Within ωB97X-D3(BJ), the gas-phase ligand exchange SnHCl3 + BH3 → SnH2Cl2 + BH2Cl is found to have a length of the new tin–hydrogen bond in the first reaction product of 1.69 Å, a Mayer bond order of the new Sn-H bond in the first product of 0.93 and a Hirshfeld atomic charge of tin in product 1 of 0.52 e.